Calculated properties

beta-Ga2O3 in C2/m, Ca on Ga's site, in its lowest form at each charge | hybrid DFT (HSE06) (remark: the supercell may bias an open shell's anisotropy; not checked against measurements) | transition level above the valence band top at a hydrostatic volume change of -1.5% (+1/0): 0.477 eV | transition level above the valence band top at a hydrostatic volume change of +1.5% (+1/0): 0.462 eV | transition level above the valence band top at +2% biaxial strain in the (001) plane (+1/0): 0.538 eV | transition level above the valence band top at -1% strain under uniaxial stress along [100] (+1/0): 0.420 eV | transition level above the valence band top at +1% strain under uniaxial stress along [100] (+1/0): 0.495 eV
ferroelectric orthorhombic HfO₂, Si_Hf center, ground-state structure at each charge state q | hybrid DFT (HSE06) (remark: the supercell may bias an open shell's anisotropy; not checked against measurements) | transition level above the valence band top at a hydrostatic volume change of -1.5% (+1/0): 0.958 eV | transition level above the valence band top at a hydrostatic volume change of +1.5% (+1/0): 0.996 eV | transition level above the valence band top at -2% biaxial strain in the (001) plane (+1/0): 0.952 eV | transition level above the valence band top at +2% biaxial strain in the (001) plane (+1/0): 0.906 eV | transition level above the valence band top at -1% strain under uniaxial stress along [100] (+1/0): 0.995 eV | transition level above the valence band top at +1% strain under uniaxial stress along [100] (+1/0): 0.966 eV
c-Si, Clᵢ center, ground-state structure at each charge state q | hybrid DFT (HSE06) | transition level above the valence band top at a hydrostatic volume change of -1.5% (+1/0): 1.029 eV | transition level above the valence band top at a hydrostatic volume change of +1.5% (+1/0): 1.071 eV | transition level above the valence band top at -2% biaxial strain in the (001) plane in the most favourable orientation (+1/0): 0.885 eV | transition level above the valence band top at -1% strain under uniaxial stress along [110] in the most favourable orientation (+1/0): 0.977 eV | transition level above the valence band top at +1% strain under uniaxial stress along [110] in the most favourable orientation (+1/0): 1.031 eV
cubic CaF₂, Na_Ca center, ground-state structure at each charge state q | hybrid DFT (HSE06) (remark: the supercell may bias an open shell's anisotropy; not checked against measurements) | transition level above the valence band top at a hydrostatic volume change of -1.5% (+1/0): 0.705 eV | transition level above the valence band top at a hydrostatic volume change of +1.5% (+1/0): 0.744 eV | transition level above the valence band top at -2% biaxial strain in the (001) plane in the most favourable orientation (+1/0): 0.679 eV | transition level above the valence band top at +2% biaxial strain in the (001) plane in the most favourable orientation (+1/0): 0.626 eV | transition level above the valence band top at -1% strain under uniaxial stress along [110] in the most favourable orientation (+1/0): 0.719 eV | transition level above the valence band top at +1% strain under uniaxial stress along [110] in the most favourable orientation (+1/0): 0.710 eV
cubic Y₂O₃, Zr_Y center, ground-state structure at each charge state q | hybrid DFT (HSE06) (remark: the supercell may bias an open shell's anisotropy; its two charges lie on unlike sites or axes; not checked against measurements) | transition level above the valence band top at a hydrostatic volume change of -1.5% (0/-1): 5.418 eV | transition level above the valence band top at a hydrostatic volume change of +1.5% (0/-1): 5.278 eV | transition level above the valence band top at -2% biaxial strain in the (001) plane in the most favourable orientation (0/-1): 5.408 eV | transition level above the valence band top at +2% biaxial strain in the (001) plane in the most favourable orientation (0/-1): 5.169 eV | transition level above the valence band top at -1% strain under uniaxial stress along [110] in the most favourable orientation (0/-1): 5.340 eV | transition level above the valence band top at +1% strain under uniaxial stress along [110] in the most favourable orientation (0/-1): 5.299 eV
rutile GeO₂ in No. 136, As_Ge center, ground-state structure at each charge state q | hybrid DFT (HSE06) (remark: not checked against measurements) | transition level above the valence band top at a hydrostatic volume change of -1.5% (+1/-1): 3.800 eV | transition level above the valence band top at a hydrostatic volume change of +1.5% (+1/-1): 3.531 eV | transition level above the valence band top at -2% biaxial strain in the (001) plane (+1/-1): 3.876 eV | transition level above the valence band top at +2% biaxial strain in the (001) plane (+1/-1): 3.524 eV | transition level above the valence band top at -1% strain under uniaxial stress along [100] (+1/-1): 3.692 eV | transition level above the valence band top at +1% strain under uniaxial stress along [100] (+1/-1): 3.643 eV
CuAu-I ordered InGaAs2 in P-4m2, vacancy of Ga next to interstitial H, an ordered alloy, in its lowest form at each charge | hybrid DFT (HSE06) (remark: not checked against measurements) | transition level above the valence band top at a hydrostatic volume change of -1.5% (0/-1): 0.057 eV | transition level above the valence band top at a hydrostatic volume change of +1.5% (0/-1): 0.089 eV | transition level above the valence band top at -2% biaxial strain in the (001) plane (0/-1): 0.049 eV | transition level above the valence band top at +2% biaxial strain in the (001) plane (0/-1): 0.127 eV | transition level above the valence band top at -1% strain under uniaxial stress along [100] of the tetragonal cell in the most favourable orientation (0/-1): 0.025 eV | transition level above the valence band top at +1% strain under uniaxial stress along [100] of the tetragonal cell in the most favourable orientation (0/-1): 0.053 eV
monoclinic InGaZnO₄ in No. 10, nearest-neighbor Ga_Zn–Vac_In pair, cation-ordered structure, lowest-energy configuration for each charge state | hybrid DFT (HSE06) (remark: the supercell may bias an open shell's anisotropy; not checked against measurements) | transition level above the valence band top at a hydrostatic volume change of -1.5% (-1/-2): 1.271 eV | transition level above the valence band top at a hydrostatic volume change of +1.5% (-1/-2): 1.304 eV | transition level above the valence band top at -2% biaxial strain in the (001) plane (-1/-2): 1.353 eV | transition level above the valence band top at +2% biaxial strain in the (001) plane (-1/-2): 1.216 eV | transition level above the valence band top at -1% strain under uniaxial stress along [100] (-1/-2): 1.303 eV | transition level above the valence band top at +1% strain under uniaxial stress along [100] (-1/-2): 1.270 eV
wurtzite ZnO, nearest-neighbor N_O–Hᵢ pair, ground-state structure at each charge state q | hybrid DFT (HSE06) (remark: not checked against measurements) | transition level above the valence band top at a hydrostatic volume change of -1.5% (+1/0): 0.262 eV | transition level above the valence band top at a hydrostatic volume change of +1.5% (+1/0): 0.428 eV | transition level above the valence band top at -2% biaxial strain in the (001) plane (+1/0): 0.162 eV | transition level above the valence band top at +2% biaxial strain in the (001) plane (+1/0): 0.566 eV | transition level above the valence band top at -1% strain under uniaxial stress along [100] in the most favourable orientation (+1/0): 0.295 eV | transition level above the valence band top at +1% strain under uniaxial stress along [100] in the most favourable orientation (+1/0): 0.342 eV
zircon (ZrSiO₄), P_Si center, ground-state structure at each charge state q | hybrid DFT (HSE06) (remark: not checked against measurements) | transition level above the valence band top at a hydrostatic volume change of -1.5% (+1/-1): 5.731 eV | transition level above the valence band top at a hydrostatic volume change of +1.5% (+1/-1): 5.587 eV | transition level above the valence band top at -2% biaxial strain in the (001) plane (+1/-1): 5.677 eV | transition level above the valence band top at +2% biaxial strain in the (001) plane (+1/-1): 5.633 eV | transition level above the valence band top at -1% strain under uniaxial stress along [100] in the most favourable orientation (+1/-1): 5.661 eV | transition level above the valence band top at +1% strain under uniaxial stress along [100] in the most favourable orientation (+1/-1): 5.656 eV
rocksalt MgO, nearest-neighbor B_Mg–Vac_Mg pair, ground-state structure at each charge state q | hybrid DFT (HSE06) (remark: the supercell may bias an open shell's anisotropy; not checked against measurements) | transition level above the valence band top at a hydrostatic volume change of -1.5% (0/-1): 0.652 eV | transition level above the valence band top at a hydrostatic volume change of +1.5% (0/-1): 0.640 eV | transition level above the valence band top at -2% biaxial strain in the (001) plane in the most favourable orientation (0/-1): 0.551 eV | transition level above the valence band top at -1% strain under uniaxial stress along [110] in the most favourable orientation (0/-1): 0.606 eV | transition level above the valence band top at +1% strain under uniaxial stress along [110] in the most favourable orientation (0/-1): 0.593 eV
hexagonal La2O3 in P-3m1, vacancy of La next to a vacancy of O, in its lowest form at each charge | hybrid DFT (HSE06) (remark: the supercell may bias an open shell's anisotropy; not checked against measurements) | transition level above the valence band top at a hydrostatic volume change of -1.5% (-1/-2): 4.415 eV | transition level above the valence band top at a hydrostatic volume change of +1.5% (-1/-2): 4.431 eV | transition level above the valence band top at -2% biaxial strain in the (001) plane (-1/-2): 4.436 eV | transition level above the valence band top at +2% biaxial strain in the (001) plane (-1/-2): 4.338 eV | transition level above the valence band top at -1% strain under uniaxial stress along [100] in the most favourable orientation (-1/-2): 4.385 eV | transition level above the valence band top at +1% strain under uniaxial stress along [100] in the most favourable orientation (-1/-2): 4.400 eV
zinc-blende SiGe in F-43m, P on Ge's site next to a vacancy of Si, an ordered alloy, in its lowest form at each charge | hybrid DFT (HSE06) (remark: the spin is unsure; not checked against measurements) | transition level above the valence band top at a hydrostatic volume change of -1.5% (0/-1): 0.480 eV | transition level above the valence band top at a hydrostatic volume change of +1.5% (0/-1): 0.478 eV | transition level above the valence band top at -2% biaxial strain in the (001) plane in the most favourable orientation (0/-1): 0.558 eV | transition level above the valence band top at +2% biaxial strain in the (001) plane in the most favourable orientation (0/-1): 0.375 eV | transition level above the valence band top at -1% strain under uniaxial stress along [110] in the most favourable orientation (0/-1): 0.512 eV | transition level above the valence band top at +1% strain under uniaxial stress along [110] in the most favourable orientation (0/-1): 0.457 eV
alpha-quartz SiO₂, nearest-neighbor F_O–Vac_Si pair, ground-state structure at each charge state q | hybrid DFT (HSE06) (remark: the supercell may bias an open shell's anisotropy; not checked against measurements) | transition level above the valence band top at a hydrostatic volume change of -1.5% (+1/0): 2.684 eV | transition level above the valence band top at a hydrostatic volume change of +1.5% (+1/0): 2.616 eV | transition level above the valence band top at -2% biaxial strain in the (001) plane (+1/0): 2.891 eV | transition level above the valence band top at -1% strain under uniaxial stress along [100] in the most favourable orientation (+1/0): 2.767 eV | transition level above the valence band top at +1% strain under uniaxial stress along [100] in the most favourable orientation (+1/0): 2.614 eV
4H-SiC, nearest-neighbor B_C–Fᵢ pair, ground-state structure at each charge state q | hybrid DFT (HSE06) (remark: not checked against measurements) | transition level above the valence band top at a hydrostatic volume change of -1.5% (+1/0): 0.600 eV | transition level above the valence band top at a hydrostatic volume change of +1.5% (+1/0): 0.567 eV | transition level above the valence band top at -2% biaxial strain in the (001) plane (+1/0): 0.521 eV | transition level above the valence band top at -1% strain under uniaxial stress along [100] in the most favourable orientation (+1/0): 0.540 eV | transition level above the valence band top at +1% strain under uniaxial stress along [100] in the most favourable orientation (+1/0): 0.574 eV
HfZrO4 in Pc, C on O's site next to Si on Hf's site, an ordered alloy, in its lowest form at each charge | hybrid DFT (HSE06) (remark: the supercell may bias an open shell's anisotropy; its two charges lie on unlike sites or axes; a charge isn't stable at this strain; not checked against measurements) | transition level above the valence band top at a hydrostatic volume change of -1.5% (+1/-2): 3.556 eV | transition level above the valence band top at -2% biaxial strain in the (001) plane (+1/-2): 3.635 eV | transition level above the valence band top at +2% biaxial strain in the (001) plane (+1/-2): 3.414 eV